Computed values

At the HISS level, interstitial H near the interface of SiO2 on Si(110) (1.5 Å into the Si from interface 1, bonded to 2 Si at charge +1, bonded to 1 Si at charge -1) (remark: one site in one model; one charge is only metastable; the same calculation in HSE06 missed its lab check) shows an E(+1/0) − EV, with EV of Si of 1.52 eV.